Crystal  System  Functional  Remark  Log10 of the forward rate per site in s⁻¹, ignoring the reverse reaction (250 °C)
bare W(110)  reaction AlMe3 → AlMe2* + Me* (AlMe3 = trimethylaluminium) at a full inhibitor layer of aniline (bound by aniline → C6H6N* + ½ H2; 2.0 per nm²), 1.48 nm² cell, gas at 10 Pa  transition-state theory on rev-vdW-DF2//r2SCAN+rVV10  not checked against measurements; with estimated vibrations  4.4